The Sb_Te defect (site 1 of 4) in PtSTe (Pm) (1 in 8) was studied in r²SCAN+D3(BJ), where its density of states within about 0.4 eV of the Fermi level equals 0.246 states/eV per atom. VCr6 (C2/m) was studied in r²SCAN, where its density of states within about 0.4 eV of the Fermi level equals 0.576 states/eV per atom. The Ga_In defect in Zr5InPb3 (P63/mcm) (1 in 4) was studied in HSE06, where its density of states within about 0.4 eV of the Fermi level equals 0.510 states/eV per atom. The Bi_Te defect (next to 3 Hf) in a sheet of Hf2TiSe2Te4 (1 in 12) was studied in WC, where its density of states within about 0.4 eV of the Fermi level equals 0.368 states/eV per atom. A neutral Zn vacancy (next to 4 Rh and 8 Zn) in RhCu2Zn5 (C2/m) (32-atom cell) was studied in HSE06, where its density of states within about 0.4 eV of the Fermi level equals 0.225 states/eV per atom. Within r²SCAN, SrRhCoSn2 (P4/nmm) is found to have a density of states within about 0.4 eV of the Fermi level of 0.709 states/eV per atom. Within HISS, the Nb_V defect (next to 4 Pt and 10 V) in V7Pt (I4/mmm) (1 in 28) is found to have a density of states within about 0.4 eV of the Fermi level of 0.552 states/eV per atom. Within HSE06, a neutral Y vacancy in YRh2Sn (P63/mmc) (32-atom cell) is found to have a density of states within about 0.4 eV of the Fermi level of 0.503 states/eV per atom.